AMSET without the carriers' screening of phonons (r2SCAN's bands fitted to HSE06's, with spin-orbit coupling) predicts that BiAsO4 (I4_1/a) has an n-type carrier mobility at 900 K computed with AMSET of 3 cm2/V·s, an AMSET-calculated power factor (PF) at 900 K, maximised over electron concentration of 5.0 μW/(cm K²), an AMSET thermopower at n = 10¹⁹ cm⁻³ and T = 900 K of -495 μV K⁻¹, a maximum n-type thermoelectric figure of merit at 900 K for an assumed κ_L of 0.38, an electron mobility μ_e at 900 K along the second-highest-mobility axis (AMSET) of 3 cm2/V·s and an electron POP scattering rate at 900 K (undoped crystal) of 658.9 per ps. AMSET without the carriers' screening of phonons (r2SCAN's bands fitted to HSE06's, with spin-orbit coupling) predicts that TlIn5S6 (P2_1/m) has an n-type carrier mobility at 900 K computed with AMSET of 5 cm2/V·s, an AMSET-calculated power factor (PF) at 900 K, maximised over electron concentration of 3.9 μW/(cm K²), an AMSET thermopower at n = 10¹⁹ cm⁻³ and T = 900 K of -402 μV K⁻¹, a maximum n-type thermoelectric figure of merit at 900 K for an assumed κ_L of 0.27, an electron mobility μ_e at 900 K along the second-highest-mobility axis (AMSET) of 4 cm2/V·s and an electron POP scattering rate at 900 K (undoped crystal) of 504.1 per ps. AMSET without the carriers' screening of phonons (r2SCAN's bands fitted to HSE06's, with spin-orbit coupling) predicts that rhombohedral Lu6MoO12 (R-3) (temperature: 900, bands: hse06, carriers: electrons, doping: 19) has an n-type carrier mobility at 900 K computed with AMSET of 0.0 cm2/V·s, an electron mobility μ_e at 900 K along the second-highest-mobility axis (AMSET) of 0.0 cm2/V·s, a relative contribution of polar optical phonons to electron scattering in the pure crystal at 900 K of 94 %, an electron POP scattering rate at 900 K (undoped crystal) of 1446.8 per ps, an AMSET-calculated mobility at 900 K for an electron concentration of 10¹⁹ cm⁻³ of 0.0 cm2/V·s and an electron conductivity σ_n at 900 K (10¹⁹ electrons/cm³, AMSET) of 0.00 S/cm. AMSET without the carriers' screening of phonons (r2SCAN's bands fitted to HSE06's, with spin-orbit coupling) gives ZnBeTe2 (I-42d) (temperature: 900, bands: hse06, carriers: electrons, doping: 19) an n-type carrier mobility at 900 K computed with AMSET of 29 cm2/V·s, an electron mobility μ_e at 900 K along the second-highest-mobility axis (AMSET) of 37 cm2/V·s, a relative contribution of polar optical phonons to electron scattering in the pure crystal at 900 K of 87 %, an electron POP scattering rate at 900 K (undoped crystal) of 112.4 per ps, an AMSET-calculated mobility at 900 K for an electron concentration of 10¹⁹ cm⁻³ of 23 cm2/V·s and an electron conductivity σ_n at 900 K (10¹⁹ electrons/cm³, AMSET) of 37 S/cm.